otherwise clean Ge(001)-2×1, reaction NH* → N* + H* (decomposition of an adsorbed fragment; the group's H moves to a surface Ge atom that is two bonds from its site) bridging the two atoms of one dimer (Ge and Ge), 2.56 nm² cell by RPBE//r2SCAN+rVV10 (remark: r2SCAN+rVV10 missed its lab check on barriers; a state with two lone dangling bonds may have a lower, spin-polarized form; other bonds change too; the forward barrier counts from a state in which a bond has already changed; the surface rearranged as it relaxed) => activation energy from the start of the reaction path 2.09 eV, reverse reaction barrier 0.78 eV
β-gallia, Nb substitutional on Ga (Nb_Ga), at the Ga site with 6 O neighbors (average distance 2.00 Å), spin moment 0 μB in the +2 charge state and 1 μB in the +1 charge state by r²SCAN (remark: such values missed their lab check) => lattice relaxation energy in charge state +2, starting from the relaxed structure of charge state +1 0.99 eV, Huang–Rhys factor in charge state +2, starting from the geometry of charge state +1 20, accepting-mode phonon energy ħΩ for charge state +2, along the +2/+1 configuration coordinate 43 meV, accepting-mode phonon energy ħΩ for charge state +1, along the +2/+1 configuration coordinate 42 meV